Simulation summary

When RbNaCN2 in P2/c is calculated with r2SCAN shifted to the HSE06 gap, the refractive index at 589 nm nearly normal to the ab plane is 1.55, the b-axis refractive index at 589 nm is 1.71 and the refractive index for 589 nm light polarised at an angle of 5° to the a-axis is 1.91. When the yttrium manganese platinum germanide Y2MnPt3Ge4 in P-4m2 is calculated with r²SCAN (remark: metallic, and in good metals electrons carry most of the heat), the bulk/shear modulus ratio is 3.01, the longitudinal sound velocity is 4.32 km/s, the v_t is 2.07 km/s, the Debye velocity is 2.33 km/s, the Debye characteristic temperature is 263 K and the amorphous limit of the lattice thermal conductivity is 0.68 W/(m K). We ran r²SCAN on V4Co5As5 in I-4 and found that its electron eff. mass (ab plane) is 1.8 m₀ and its m_e*[001] is 0.74 m₀. We ran r²SCAN on intermetallic Mg4AuIn2 in I4/mmm and found that its heat of formation is -0.29 eV/atom. When intermetallic VRuIr2 in P4/mmm is calculated with r²SCAN, the C11 is 496 GPa, the C12 is 261 GPa, the C13 is 247 GPa, the C33 is 504 GPa, the C44 is 265 GPa and the C66 is 278 GPa. When AlH2Cl3 in Cmcm is calculated with r2SCAN+rVV10, the convex hull distance ΔE_hull is 54 meV per atom, the cohesive energy of the solid is 3.24 eV/atom and the mass density is 1.90 g/cm3. When intermetallic TaWPd6 in Pmm2 is calculated with r²SCAN, the Fermi-level density of states g(E_F) in the presence of SOC is 0.52 per eV per atom. When intermetallic La3Ni4Ga4 in I-43m is calculated with r²SCAN, the total magnetic moment per atom is 0.11 Bohr magnetons per atom. When intermetallic Y4ZnGa3 in Pmm2 is calculated with r²SCAN, the nearest-neighbour spacing d(Ga–Ga) is 2.60 Å, the shortest Zn–Ga bond length is 2.62 Å, the shortest Y–Ga bond length is 3.03 Å and the shortest Y–Zn bond length is 3.05 Å. We ran r2SCAN+rVV10 on intermetallic In2Sn5Bi2 in C2/m and found that its heat of formation is 0.14 eV/atom. We ran r²SCAN on GdSi3N5 in P212121 and found that its 5d orbital population per Gd atom (occupied states) is 1.3, its mean energy of the filled gadolinium 5d states measured from the valence band edge is -2.20 eV, its 4f orbital population per Gd atom (occupied states) is 7.1, its mean energy of the filled gadolinium 4f states measured from the valence band edge is -3.75 eV, its 3p orbital population per Si atom (occupied states) is 1.1 and its mean energy of the filled silicon 3p states measured from the valence band edge is -4.78 eV. When intermetallic LaY11 in P6/mmm is calculated with r²SCAN, the compression modulus is 37 GPa.